formula  symmetry  system  method  cell volume per atom [Å^3/atom]
NaLiCdO2  C2/m  +0.75% biaxial strain in the (001) plane  HSEsol  13
scandium sesquiselenide  C2/c, #15  -  PBEsol  23
Bi2Ge2O7  C2/m  at 12 GPa  PBEsol  12
Hg4S3Te  R3m, #160  -  HISS+SOC  27
MgCdTe2  Cm, #8  -  r²SCAN  34
CuIn2AsTe2  I-4m2  -  PBEsol+D3  29
NbHfCN  R3m, #160  -  r²SCAN  12
ZrWNb2N4  P3m1  -  MACE-MPA-0 (machine-learned potential)  11
CMn2  P-3m1, #164  -  MACE-MPA-0 (machine-learned potential)  9
Ni2CuAl3  Cmmm, #65  -  r2SCAN+rVV10  12
B5P3Sb2  R3m, #160  +1% (0001) biaxial strain  PBEsol  14
HfZrB4  P6/mmm, #191  -  PET-OMAD-S (machine-learned potential)  10